Computed values

[PBEsol] intermetallic LaRh3Ga2 (P6/mmm, hexagonal): formation enthalpy = -0.80 eV/atom
[PBEsol] NaAlSiO4 (I-4, tetragonal): highest longitudinal piezoelectric stress constant = 0.40 C/m², largest d_33 over all crystal orientations = 5.8 pC/N, maximum longitudinal piezoelectric voltage coefficient = 110.4 mV m/N, max. piezoelectric shear coefficient d_shear = 15.7 pC/N, hydrostatic charge constant (d_h) = 0.0 pC/N, largest squared coupling factor of the longitudinal thickness mode = 3.1 %
[AMSET (r²SCAN's bands fitted to HSE06's, with spin-orbit coupling)] KNaNb2N4 (I-4), temperature: 300, bands: hse06, carriers: holes, doping: 19: hole mobility at 300 K (AMSET) = 14 cm² V⁻¹ s⁻¹, AMSET-calculated p-type mobility at 300 K along the axis with the second-highest mobility = 17 cm² V⁻¹ s⁻¹, fraction of hole scattering due to polar phonons in the pure crystal at 300 K = 86 %, polar optical phonon scattering rate of holes in the pure crystal at 300 K = 73.7 per ps, AMSET-calculated mobility at 300 K for a hole concentration of 10¹⁹ cm⁻³ = 13 cm² V⁻¹ s⁻¹, AMSET electrical conductivity at 300 K for a hole concentration of 10¹⁹ cm⁻³ = 21 S/cm
[PBEsol] rubidium platinum boride (RbPt2B) (P4/mmm, tetragonal), wavelength: 633, thickness: 10: chroma C* = 5, α_sol (flat surface) = 63 %, visible light transmission (VLT) at 10 nm film thickness = 39 %, bandwidth of hyperbolic dispersion = 0.18 eV, reflectance difference between polarizations at 633 nm = 24 points
[r2SCAN] YbZnGaH (P4/nmm): calculated band gap E_g = 0.00 eV
[r2SCAN] intermetallic Ca3Pt (P6_322, hexagonal): density ρ = 3.78 g/cm3, energy relative to competing phases = 35 meV/atom, cohesive energy of the solid = 3.59 eV/atom, DOS at E_F = 0.39 per eV per atom
[r2SCAN] strontium calcium lead oxide (Sr2CaPbO4) (Fmm2, orthorhombic): volume per atom = 16.6 Å^3/atom
[r2SCAN] MgPo6Te2 (P4/nmm, tetragonal): optical transmission window width above the lowest-energy plasmon = 0.03 eV, bandwidth of hyperbolic dispersion = 0.61 eV, chroma C* = 2, lightness in CIE L*a*b* colour space = 98, color coordinate a* = 0.00, CIELAB yellow-blue coordinate b* = 2
[r²SCAN+rVV10] thallium barium chloride (Tl4BaCl6) (P4/mmm, tetragonal): volume per atom = 28.8 Å^3/atom
[r2SCAN] Rb5As4 (C2/m): formation enthalpy = -0.55 eV/atom
[r2SCAN] intermetallic LaPd2Pt (P4/mmm, tetragonal): magnetization M = 0.00 μB per atom
[PBEsol] intermetallic LiMgIn2 (I4/mmm, tetragonal), wavelength: 300, thickness: 10: lowest principal plasma energy = 7.70 eV, reflectance at 300 nm = 77 %, localised surface plasmon Q factor (−ε_1/ε_2) for 300 nm light = 2.16, lightness in CIE L*a*b* colour space = 87, color coordinate a* = 1, CIELAB yellow-blue coordinate b* = -1
[r²SCAN+rVV10] intermetallic LaZnAl (Imma, orthorhombic): density ρ = 6.02 g/cm3, energy relative to competing phases = 15 meV/atom, cohesive energy of the solid = 3.68 eV/atom, DOS at E_F = 0.54 per eV per atom
[r²SCAN+rVV10] lithium zirconium sulfide (LiZrS2) (R-3m, rhombohedral): density ρ = 3.86 g/cm3, energy relative to competing phases = 16 meV/atom, cohesive energy of the solid = 5.21 eV/atom, DOS at E_F = 0.34 per eV per atom
[r2SCAN] beryllium hafnium nitride (Be2HfN2) (P6_3/mmc, hexagonal): formation enthalpy = -1.22 eV/atom
[r2SCAN] Ruddlesden-Popper Ca3Ti2O7: ε_inf = 4.88, lowest optical phonon frequency at Γ = 107 1/cm, highest phonon frequency at Γ with the non-analytical term correction = 805 1/cm, mean polar phonon frequency = 143 1/cm
[r2SCAN] holmium copper tin chloride (HoCuSnCl6) (P3, trigonal): largest squared coupling factor of the longitudinal thickness mode = 23.6 %, largest d_33 over all crystal orientations = 48.1 pC/N, highest longitudinal piezoelectric stress constant = 0.87 C/m², max. clamped-film piezoelectric constant e31,f = 0.43 C/m², maximum longitudinal piezoelectric voltage coefficient = 316.7 mV m/N, highest thin-film figure of merit for energy harvesting (e31,f²/ε) = 1.7 GPa
[PBE] L12 MgAg3: density ρ = 8.02 g/cm3, energy relative to competing phases = 6 meV/atom, cohesive energy of the solid = 2.44 eV/atom, DOS at E_F = 0.30 per eV per atom
[r2SCAN] Y3InSb4O16 (P2, monoclinic), temperature: 300, carriers: electrons, doping: 19: high-frequency dielectric constant ε_∞ used in the AMSET calculation = 4.0, DC dielectric constant specified in the AMSET settings = 13.7, ħω_po = 57 meV, longitudinal elastic constant supplied to AMSET = 233 GPa
[GW (G₀W₀@r²SCAN)] rubidium aluminum selenide (RbAlSe2) (I-42d, tetragonal): calculated band gap E_g = 4.52 eV
[r2SCAN] LaBeGe (P-6m2): magnetization M = 0.25 μB per atom
[HSE06] BaCdGeS4 (I-4, tetragonal): calculated band gap E_g = 3.12 eV [measured: BaCdGeS4 (orthorhombic, Fdd2): band gap 2.58 eV]
[r2SCAN] ScGeSb (P4/nmm, tetragonal): volume per atom = 21.4 Å^3/atom
[r2SCAN] intermetallic Mg2Cd (Pnma, orthorhombic): volume per atom = 21.3 Å^3/atom